Calculated properties

We ran r2SCAN on the (010) Ba4Bi2S surface (C2/m, no. 12) (film 9.6 angstroms in thickness) and found that its ionization potential is 2.17 eV.

We ran AM05 on Mn incorporated on the Cu sublattice (site 2 of 3) in Co6NiCu3 (P3m1, no. 156) (doped with 16.7% manganese) and found that its density of states within about 0.4 eV of the Fermi level is 1.045 states/eV per atom, its spin polarisation near the Fermi level is -41.65 %, its net spin moment of the cell is 17.71 μB and its largest spin moment on one atom is 1.601 μB.